Simulation summary

## cotunnite-type PbF<sub>2</sub>
r2SCAN+rVV10 results
density: 8.72 g/cm³
energy above competing phases: -187 meV/atom
cohesive energy: 4.22 eV/atom
expt.: density = 8240 kg/m³ (orthorhombic, 298 K), cohesive energy = 244.2 kcal/mol (PbCl2 type)

## La1 O3 (#12)
r2SCAN+rVV10 results
density: 5.88 g/cm³
energy above competing phases: 66 meV/atom
cohesive energy: 5.54 eV/atom

## rocksalt BaS, temperature: 300
r2SCAN results
lattice thermal conductivity along c at 300 K by the Boltzmann equation in r2SCAN: 7.58 W/(m K)

## Mg7NiO8 (P4/mmm), temperature: 300, grain: 20
r2SCAN+U results
remark: without scattering by spins
lattice thermal conductivity in its best direction at 300 K by the Boltzmann equation in r2SCAN+U: 36.28 W/(m K)
mean lattice thermal conductivity with one isotope of each element at 300 K by the Boltzmann equation in r2SCAN+U: 35.46 W/(m K)
lattice thermal conductivity along a at 300 K by the Boltzmann equation in r2SCAN+U: 36.28 W/(m K)
lattice thermal conductivity along b at 300 K by the Boltzmann equation in r2SCAN+U: 36.28 W/(m K)
lattice thermal conductivity along c at 300 K by the Boltzmann equation in r2SCAN+U: 26.38 W/(m K)

## Ti2N2ICl (Pmma)
r2SCAN+rVV10 results
volume: 22.1 Å³/atom

## LaLuO3 (Pnma), (210) surface
r2SCAN results
surface energy: 1.39 J/m2

## Ba2LaGaTe3Se2 (Ima2)
r2SCAN results
magnetic moment: 0.00 μB/atom

## Be4 C1 Mg2 O4 (#139), temperature: 300
Boltzmann equation in the hybrid HSE06 results
mean lattice thermal conductivity at 300 K by the Boltzmann equation in HSE06: 28.39 W/(m K)
mean width of the phonons, as a share of their frequency, at 300 K by the Boltzmann equation in HSE06: 1.26 %
share of the lattice thermal conductivity that is tunnelling between modes at 300 K by the Boltzmann equation in HSE06: 2.36 %

## Co1 Ga4 Mg1 (#51)
r2SCAN results
formation energy: -0.17 eV/atom

## Co1 Fe1 P2 (#14)
r2SCAN results
formation energy: -0.47 eV/atom

## Co4 Ni4 Pd1 (#139)
r2SCAN results
largest atomic moment: 2.02 μB
magnetisation: 1.23 T
size of the spin polarisation at Fermi level: 70 %
lead of parallel spins over the best other order: 103 meV per magnetic atom

## LiCu2InS4 (I-4)
r2SCAN+rVV10 results
contrast of the reflectance between polarisations at 555 nm: 1 points

## Mn1 O2 Zn1 (#31)
HSE06 results
theoretical least direct gap: 1.78 eV

## BaSiO3 (R-3m)
MPB, on r2SCAN with the gap of HSE06 results
shortest wavelength at which a waveguide's dispersion is anomalous: 503 nm

## Cr1 O4 Rh1 Sr1 (#62)
HSE06 results
theoretical band gap: 3.21 eV

## Ca1 Cd1 S2 (#166)
r2SCAN+rVV10 results
volume: 21.4 Å³/atom